Computed values

Within r²SCAN+rVV10 on rescaled rev-vdW-DF2 geometries, a layer of atomic F on the Ru/Si-terminated CsCl-type RuSi(110) surface (F areal density 5.5 atoms nm⁻²) (remark: the same calculation in rev-vdW-DF2 missed its lab check on pure metals; metastable, as a structure with another adatom moved lies lower) is found to have a per-F average adsorption energy relative to gaseous HF minus one-half gaseous H₂, negative if exothermic of -0.85 eV.
an atomic F overlayer on RuAl(100) with Al termination (F areal density 5.6 atoms nm⁻²) was studied in r²SCAN+rVV10 on rescaled rev-vdW-DF2 geometries (remark: the same calculation in rev-vdW-DF2 missed its lab check on pure metals; has an imaginary mode, so a lower structure may lie near), where its per-F average adsorption energy relative to gaseous HF minus one-half gaseous H₂, negative if exothermic equals -1.96 eV.
a layer of atomic F on the Ni-terminated δ-Ni2Si(100) surface (lattice parameters b < a < c, 5.7 F atoms per nm²) was studied in r²SCAN+rVV10 on rescaled rev-vdW-DF2 geometries (remark: the same calculation in rev-vdW-DF2 missed its lab check on pure metals; the clean slab may be magnetic), where its per-F average adsorption energy relative to gaseous HF minus one-half gaseous H₂, negative if exothermic equals -0.87 eV.
Within r²SCAN+rVV10 on rescaled rev-vdW-DF2 geometries, an atomic F adlayer on the stepped Ir(211) surface (F areal density 5.5 atoms nm⁻²) (remark: the same calculation in rev-vdW-DF2 missed its lab check on pure metals) is found to have a per-F average adsorption energy relative to gaseous HF minus one-half gaseous H₂, negative if exothermic of -0.29 eV.
a layer of atomic F on the Si/Ti-terminated C54-TiSi2(131) surface (axes a < b < c, 9.5 F atoms/nm²) was studied in r²SCAN+rVV10 on rescaled rev-vdW-DF2 geometries (remark: the same calculation in rev-vdW-DF2 missed its lab check on pure metals; metastable, as a structure with a displaced host atom lies lower), where its per-F average adsorption energy relative to gaseous HF minus one-half gaseous H₂, negative if exothermic equals -1.47 eV.
Within RPBE on rescaled rev-vdW-DF2 geometries, a layer of atomic F on the Si-terminated hexagonal MoSi2(10-11) surface (F areal density 5.6 atoms nm⁻²) (remark: the same calculation in rev-vdW-DF2 missed its lab check on pure metals) is found to have a per-F average adsorption energy relative to gaseous HF minus one-half gaseous H₂, negative if exothermic of -1.02 eV.
Within rev-vdW-DF2, a layer of atomic F on the Al-terminated γ-TiAl(110) surface (indices of the four-atom cell, 4.4 F atoms/nm²) (remark: this method missed its lab check on pure metals) is found to have a per-F average adsorption energy relative to gaseous HF minus one-half gaseous H₂, negative if exothermic of -1.71 eV.